Task: estimate the PBEsol on HSE06 geometries result for N on O's site with added H (charge 0; 2.4 Å into the amorphous In3GaZn2O8 from the interface; nearest its centre are H at 0.5 Å, N at 0.5 Å and Zn at 2.1 Å) in a stack of amorphous HfO2 on amorphous In3GaZn2O8 (remark: atoms' shifts narrowly missed their lab check; one small model of the interface; a lower structure may be missing).
Answer: defect-induced Zn 2p core-level binding-energy shift without final-state effects, for an individual atom 2.1 Å from the defect centre 0.33 eV, initial-state In 3d BE shift due to the defect for the atom with the lower of 2 distinct values 2.3 Å from its center -0.08 eV, defect-induced In 3d XPS binding energy shift in the initial-state approximation for the one atom of the higher-valued of 2 types located 2.3 Å from the center of the defect 0.09 eV, defect-induced O 1s core-level binding-energy shift without final-state effects, for an individual atom 2.8 Å from the defect centre 0.01 eV, defect-induced In 3d core-level binding-energy shift without final-state effects, for an individual atom 2.8 Å from the defect centre 0.29 eV and defect-induced initial-state O 1s binding-energy shift averaged over 2 atoms 2.9 Å from the defect center (lower-valued of 2 site types at that distance) -0.07 eV

Task: estimate the PBEsol on HSE06 geometries result for an O vacancy with added 2 H (charge +4; 5.7 Å into the amorphous In3GaZn2O8 from the interface; nearest its centre are O at 1.4 Å, In at 1.8 Å and In at 2.1 Å) in a stack of amorphous In3GaZn2O8 with an amorphous Al2O3 overlayer (remark: atoms' shifts narrowly missed their lab check; one small model of the interface; includes a wider rearrangement of the stack; the passivant doesn't stay bonded at the defect; the defect has rebonded away from its first site).
Answer: defect-induced Zn 2p core-level binding-energy shift without final-state effects, for an individual atom 5.5 Å from the defect centre 1.13 eV and defect-induced Ga 2p core-level binding-energy shift without final-state effects, for an individual atom 5.5 Å from the defect centre 0.55 eV

Q: What does PBEsol on HSE06 geometries give for an O vacancy with added 2 F (charge 0; 2.0 Å into the amorphous InGaZnO4 from the interface; nearest its centre are F at 1.0 Å, F at 1.6 Å and In at 1.9 Å) in a stack of amorphous InGaZnO4 capped with amorphous SiO2 (model no. 2) (remark: atoms' shifts narrowly missed their lab check; one small model of the interface)?
A: The defect-induced Zn 2p core-level binding-energy shift without final-state effects, for an individual atom 4.6 Å from the defect centre is 0.07 eV.